Computed values

[r²SCAN] Ni atom dissolved interstitially in amorphous MgSiO3, +1 charge state, Fermi level at the middle of the gap, averaged over supercells using the most stable site in each (remark: not checked against measurements; a learned potential made the glass; the glass settled further in some cells): solution energy (against bulk Ni) = 1.29 eV, solution energy (against a free Ni atom) = -3.30 eV
[PBEsol on r2SCAN geometries] IrSi (Pnma), substitutional magnesium on the silicon site, chemical potentials bounded by the elemental phases or spontaneous vacancy formation, competing compounds not considered (remark: not checked against measurements): solution energy (Ir-rich, Mg from bulk Mg) = 0.22 eV, solution energy (Si-rich, Mg from bulk Mg) = 1.68 eV
[r2SCAN+rVV10] amorphous SiO2 of ordinary density, built by bond switching, one HCl molecule, at one cell's lowest site, centred 3.19 Å from the nearest atom of the undisturbed glass, closest contact H to O 1.95 Å (remark: not checked against measurements; the glass is a bond-switching model): solution energy (from the free gas, negative if bound) = -0.44 eV, zero-point correction to the solution energy = 0.05 eV
[r2SCAN+rVV10 on r2SCAN geometries] Mo atom dissolved interstitially in amorphous Zr2Al2O7, +6 charge state, Fermi level at the middle of the gap, averaged over supercells using the most stable site in each (remark: not checked against measurements; a learned potential made the glass): solution energy (against bulk Mo) = 3.25 eV, solution energy (against a free Mo atom) = -2.74 eV
[RPBE on r2SCAN geometries] TaN (P-62m), substitutional cobalt on the nitrogen site, chemical potentials bounded by the elemental phases or spontaneous vacancy formation, competing compounds not considered (remark: not checked against measurements; may not be converged with the cell's size): solution energy (Ta-rich, Co from bulk Co) = 3.63 eV, solution energy (N-rich, Co from bulk Co) = 5.60 eV
[r2SCAN+rVV10 on rescaled r2SCAN geometries] AlOs (Pm-3m), V_Os–Br complex, Br with 8 Al and 6 Os neighbors, including Os vacancy formation, chemical potentials from gaseous Br2 for Br and the pure element for Os (remark: not checked against measurements): solution energy (without zero-point energy) = 3.54 eV, solution energy (with zero-point energy from r2SCAN) = 3.55 eV
[RPBE on r2SCAN geometries] Al3Nb (I4/mmm), substitutional gallium on the niobium site (remark: not checked against measurements): solution energy (against bulk Ga and bulk Nb) = 3.23 eV
[RPBE on r2SCAN geometries] Na atom dissolved interstitially in amorphous Pd80Si20, largest-void insertion with ionic relaxation, mean of the per-site values (remark: not checked against measurements; a learned potential made the glass): solution energy (against bulk Na) = 0.55 eV, solution energy at the easiest hop's saddle (against bulk Na) = 1.41 eV
[r²SCAN] HfN (Fm-3m), bromine interstitial, minimum-energy Br_N kick-out configuration, Br adjacent to 4 N and 6 Hf, N host atoms displaced from lattice sites, Br delivered from HBr with release of H2 (remark: not checked against measurements; the small cell strains the interstitial, raising its energy): solution energy (without zero-point energy) = 10.59 eV, solution energy (with zero-point energy) = 10.61 eV
[r2SCAN on r2SCAN+rVV10 geometries] amorphous Ta3N5, one He atom, at one cell's lowest site, centred 2.82 Å from the nearest atom of the undisturbed glass, closest contact He to N 2.84 Å (remark: not checked against measurements; a learned potential made the glass): solution energy (from the free gas, negative if bound) = 0.06 eV
[rev-vdW-DF2 on r2SCAN+rVV10 geometries] silicon-rich hydrogenated amorphous silicon nitride (SiN:H) with 13% H (modelled as Si52N56H16), one H2 molecule, at one cell's lowest site, centred 2.48 Å from the nearest atom of the undisturbed glass, closest contact H to H 2.20 Å (remark: not checked against measurements; the glass is a bond-switching model): solution energy (from the free gas, negative if bound) = -0.15 eV
[r2SCAN+rVV10 on rescaled r2SCAN geometries] Ru2Al3 (I4/mmm), interstitial Br, most stable site, Br next to 2 Al and 4 Ru, host Al displaced off the lattice sites, Br taken from HBr with release of H2 (remark: not checked against measurements; the small cell strains the interstitial, raising its energy): solution energy (without zero-point energy) = 6.67 eV, solution energy (with zero-point energy from r2SCAN) = 6.69 eV
[r²SCAN] AlTi2C (P6_3/mmc), substitutional germanium on the carbon site (remark: not checked against measurements): solution energy (against bulk Ge and diamond) = 4.16 eV
[PBEsol on r2SCAN geometries] ZrSi2 (Cmcm), Zn on Si's site, the lowest of the inequivalent sites, rich limits set by the pure elements or spontaneous vacancies, ignoring other compounds (remark: not checked against measurements): solution energy (Zr-rich, Zn from bulk Zn) = -0.87 eV, solution energy (Si-rich, Zn from bulk Zn) = 0.27 eV
[optB86b-vdW on r2SCAN geometries] TiN (Fm-3m), Cd on N's site (remark: not checked against measurements): solution energy (against bulk Cd and N2) = 10.05 eV
[r2SCAN on r2SCAN+rVV10 geometries] vitreous GeSe2, one Xe atom, most stable location in one simulation box, center-to-nearest-atom distance in undisturbed glass: 3.56 Å, shortest contact: Xe···Se 3.78 Å (remark: not checked against measurements; a learned potential made the glass): solution energy (from the free gas, negative if bound) = 0.06 eV
[RPBE on rescaled r2SCAN geometries] VSi2 (P6_222), sulfur interstitial, ground-state configuration, S adjacent to 4 Si and 4 V, S2 gas as the S reservoir (remark: not checked against measurements): solution energy (without zero-point energy) = 4.83 eV, solution energy (with zero-point energy from r2SCAN) = 4.88 eV
[RPBE on rescaled r2SCAN geometries] RhSi (Pnma), V_Si–Br complex, Br coordination: 6 Rh + 4 Si, vacancy E_f included, Br ref.: HBr with H2 evolved, Si ref.: pure element (remark: not checked against measurements): solution energy (without zero-point energy) = 4.12 eV, solution energy (with zero-point energy from r2SCAN) = 4.12 eV
[RPBE on rescaled r2SCAN geometries] CoSi2 (Fm-3m), boron interstitial, most stable site, B replaces Co and kicks it off its lattice site, B bonded to 8 Si, displaced Co off-lattice, B from B2H6 releasing H2 (remark: not checked against measurements; the lowest interstitial has a host atom off its site, which may take a high barrier to reach; in the undisturbed crystal it would dissolve less, bind to vacancies much more strongly and perhaps move faster): solution energy (without zero-point energy) = 1.01 eV, solution energy (with zero-point energy from r2SCAN) = 0.66 eV
[r²SCAN] TaSi2 (P6_222), V_Si–O complex, O adjacent to 1 Si, relative to the vacancy-free host and O2 gas, pure Si as reservoir for the removed Si (remark: not checked against measurements): solution energy (without zero-point energy) = 0.19 eV, solution energy (with zero-point energy) = 0.22 eV
[RPBE on r2SCAN geometries] AlTa2C (P6_3/mmc), substitutional manganese on the carbon site (remark: not checked against measurements): solution energy (against bulk Mn and diamond) = 5.61 eV
[RPBE on r2SCAN geometries] Ni3Si (Pm-3m), substitutional iron on the silicon site, chemical potentials bounded by the elemental phases or spontaneous vacancy formation, competing compounds not considered (remark: not checked against measurements): solution energy (Ni-rich, Fe from bulk Fe) = 0.03 eV, solution energy (Si-rich, Fe from bulk Fe) = 1.73 eV
[r²SCAN] MoSi2 (I4/mmm), V_Si–F complex, F coordination: 1 Mo + 4 Si, vacancy E_f included, F ref.: HF with H2 evolved, Si ref.: pure element (remark: not checked against measurements; vacancy energies converge slowly with the cell's size in this crystal): solution energy (without zero-point energy) = 3.36 eV, solution energy (with zero-point energy) = 3.29 eV
[optB86b-vdW on r2SCAN geometries] NbC (Fm-3m), substitutional palladium on the niobium site (remark: not checked against measurements): solution energy (against bulk Pd and bulk Nb) = 4.57 eV